Computed values

| compound | space group | system | theory | result |
|---|---|---|---|---|
| fluorite-type NiSi2 | - | (001) in-plane biaxial strain of -1.5% | GFN1-xTB (tight binding) | E_strained − E_unstrained -0.118 meV per atom; mean in-plane normal stress in the tension-positive convention 0.178 GPa |
| ScGaAlN3 | P3m1 | applied [0001]–[11-20] shear of +1.8% | r2SCAN+rVV10 | E_strained − E_unstrained 1.292 meV per atom; shear stress 2.370 GPa |